DFT results

| compound | space group | method | remark | magnetization M [μ_B/atom] | experimental value |
|---|---|---|---|---|---|
| Ce6GdTh | I4mm | r2SCAN meta-GGA | - | 0.9 | - |
| Ba3O3Si | P42/mcm | r2SCAN meta-GGA | - | 0.0 | - |
| AlBi2FeO6 | C2/m | r2SCAN+U | - | 0.0 | - |
| Al6Fe6Gd | Immm | r2SCAN meta-GGA | - | 0.4 | Gd(Fe0.50Al0.50)12 (alloy, ThMn12 type, I4/mmm): saturation moment per atom = 0.162 μB (300 K, magnetization) |
| AuBaO5Ru | Imma | r2SCAN meta-GGA | - | 0.0 | - |
| As4O4Cl12 | P-1 | r2SCAN+D4 | - | 0.0 | - |
| TbBS3 | P63/m | r2SCAN meta-GGA | 4f moments left out | 0.0 | - |
| Y2SbO2 | I4/mmm | r2SCAN meta-GGA | - | 0.0 | - |
| AgAlTi2 | P4/mmm | optB86b-vdW | - | 0.0 | - |
| MoSe6Ta2 | Cm | r2SCAN+rVV10 | - | 0.0 | - |
| CuNb3S6 | P6322 | r2SCAN+rVV10 | - | 0.0 | - |
| BiK2NaO4 | P2/c | DFT (PBE) | - | 0.0 | - |
| HgTe | I-43d | r2SCAN meta-GGA | - | 0.0 | - |
| As2BaMn | Amm2 | r2SCAN meta-GGA | - | 0.0 | - |
| AsFeO4 | Cc | r2SCAN+U | - | 0.0 | - |
| Al5B11Ca4O28 | P2 | r2SCAN meta-GGA | - | 0.0 | - |
| F10K3Ni2 | Pmmm | r2SCAN+U | the magnetic order is undecided | 0.1 | - |
| cubic perovskite BaBiO3 | - | r2SCAN meta-GGA | - | 0.0 | - |
| GeMnTe2 | P4/nmm | r2SCAN+rVV10 | - | 0.0 | - |
| AgHgRbTe2 | I-4m2 | r2SCAN+rVV10 | - | 0.0 | - |
| GaLaPd | I41md | r2SCAN meta-GGA | - | 0.0 | - |
| AlW3 | Pm-3n | DFT (PBE) | - | 0.0 | - |
| stannite Ag2SnTe4Zn | - | r2SCAN+rVV10 | - | 0.0 | - |
| Li7Pb2 | P-3m1 | r2SCAN meta-GGA | - | 0.0 | - |
| Co3Pd | Pm-3m | r2SCAN meta-GGA | - | 1.5 | - |
| SrCuCrF7 | C2/c | r2SCAN meta-GGA | the magnetic order is undecided | 0.0 | - |
| CoMnO6SrTh | P-1 | r2SCAN meta-GGA | - | 0.6 | - |
| SrU2S4 | I-42d | DFT (PBE) | - | 0.9 | - |
| ClEuF6P | P4/nmm | r2SCAN+rVV10 | the magnetic order is undecided | 0.8 | - |
| Mn2Te2Zr7 | Imm2 | r2SCAN meta-GGA | - | 0.0 | - |
| Mn3(BO3)2 | Pnnm | HSE06 hybrid DFT | - | 0.0 | - |
| CuFeS2 | Pna21 | r2SCAN meta-GGA | - | 0.0 | - |